Simulation summary

Crystal  Space group  Theory  Compression modulus [GPa]
Ti-Nb-W-Ru compound Ti2Nb2WRu3  P4mm  r²SCAN  231